Calculated properties

Crystal; System; Method; Remark; Result
alpha-Al2O3 (0001) after chlorination, with 5.1 singly coordinated Cl and 5.1 bridging OH per nm²; etch step *AlCl + HCl(g) → *AlCl-Cl + H (on 1 Cl) (HCl splitting its H-Cl bond), 1.37 nm² cell; r²SCAN+rVV10; charges from the smooth valence density; total Bader charge of the atoms that came from the gas (at the transition state) -0.16 e
bare β-Si3N4(10-10); etch step Br2(g) → Br (on 1 N) + Br (on 1 Si), with the surface's N-Si parted (Br2 breaking its Br-Br bond), 1.32 nm² cell; r²SCAN+rVV10; charges from the smooth valence density; total Bader charge of the atoms that came from the gas (with the products adsorbed) -0.50 e
α-quartz SiO2(0001) with 9.7 geminal silanols per nm²; etch step (*O)2Si(OH)2 + H2O(g) → (*O)Si(OH)3 + *OH (H2O breaking the Si-O back bond, with a neighbouring group of the surface as the proton's relay), 1.44 nm² cell; r²SCAN+rVV10; charges from the smooth valence density; "total Bader charge of the atoms that came from the gas (at the transition state) -0.04 e; total Bader charge of the atoms that came from the gas (with the products adsorbed) -0.07 e"
bare a-InGaZnO4; "etch step *ZnF + HF(g) → *ZnF-F + H (on 1 O) (HF splitting its H-F bond; once the site has reacted with 1 HF), at a site with one Zn that starts bonded to F at 1.96, O at 1.96, O at 1.98 and O at 2.04 Å, 1.16 nm² cell"; r²SCAN+rVV10; "one patch of a glass that a learned potential made; the reference surface relaxed to a lower form; charges from the smooth valence density"; total Bader charge of the atoms that came from the gas (with the products adsorbed) -0.08 e
monolayer h-BN; etch step ClF3(g) → ClF2 (near the surface, with no covalent bond to it) + F (on 1 B), where the ClF2 is held as an anion (ClF3 breaking its Cl-F bond), 1.35 nm² cell; r²SCAN+rVV10; charges from the smooth valence density; "total Bader charge of the atoms that came from the gas (at the transition state) -0.65 e; total Bader charge of the atoms that came from the gas (with the products adsorbed) -1.27 e"
bare (110) surface of rutile GeO2; etch step HBr(g) → Br (on 1 Ge) + H (on 1 O) (HBr splitting its H-Br bond, starting over Ge and O), 1.07 nm² cell; r²SCAN+rVV10; "sensitive to the slab's thickness; charges from the smooth valence density"; total Bader charge of the atoms that came from the gas (with the products adsorbed) 0.21 e
clean InP(110); "reaction AsH2C(CH3)3(g) → AsHC(CH3)3* + H* (dissociative adsorption; AsHC(CH3)3 goes to the In atom and H to the P atom) at two top atoms that surface each other across a trough (bare In and bare P), 1.47 nm² cell"; r²SCAN+rVV10; charges from the smooth valence density; "total Bader charge of the atoms that came from the gas (at the transition state) -0.09 e; total Bader charge of the atoms that came from the gas (with the products adsorbed) -0.65 e"
fluorinated monoclinic ZrO2(-111), with 18.0 F per nm²; etch step HCl(g) → Cl (on 1 Zr) + H (on 1 O) (HCl splitting its H-Cl bond, starting over Zr and O), 1.33 nm² cell; r²SCAN+rVV10; "the surface is metastable, as it has a lower form; charges from the smooth valence density"; total Bader charge of the atoms that came from the gas (with the products adsorbed) 0.11 e
bare bixbyite Y2O3(111); etch step HCl(g) → Cl (on 3 Y) + H (on 1 O) (HCl splitting its H-Cl bond, starting over Y and O), 1.94 nm² cell; r²SCAN+rVV10; charges from the smooth valence density; total Bader charge of the atoms that came from the gas (with the products adsorbed) -0.16 e
bare WZ ZnO (10-10) surface; etch step PF3(g) → F (on 2 Zn) + PF2 (on 1 O and 1 Zn) (PF3 breaking its P-F bond), 1.34 nm² cell; r²SCAN+rVV10; charges from the smooth valence density; total Bader charge of the atoms that came from the gas (with the products adsorbed) -0.03 e